Calculated properties

antimony-doped CdTe (F-43m) with a dopant concentration of 4.5×10²⁰ atoms/cm³ (3.12% of the tellurium replaced), periodic impurity array (q = 0), undoped r2SCAN+rVV10 latt. params., w/o SOC; HSE06 on r2SCAN geometries (remark: not checked against measurements); depth of the Fermi level below the VBM: 0.100 eV; energy difference between the conduction band edge and the Fermi level (Ec − EF): 1.532 eV